DFT results

1. VZrHfN3 (space group P3m1, trigonal), shear strain of +6.75% between the [11-20] and [0001] directions: PET-MAD-S 1.6 (machine-learned potential) energy relative to the unstrained cell 27.52 meV/atom, shear stress 12.06 GPa
2. A15 Zr3Au (space group Pm-3n), -1% biaxial strain in the (110) plane: EAM (force field) energy relative to the unstrained cell 1.111 meV/atom, mean in-plane stress, positive in tension -0.774 GPa
3. Zr2PbCaO6 (space group Pmm2, orthorhombic): HSE06 calculated smallest direct gap 4.586 eV
4. Sn6Mn6Sc (space group P6/mmm, hexagonal), opposite spins on successive (10-11) layers: LDA (VWN) net magnetic moment 0.00 μB/atom